1L-PtSe2/1L-Bi2Te2S; HSE06 with r2SCAN's spin-orbit shift; calculated bandgap of the top layer: 1.74 eV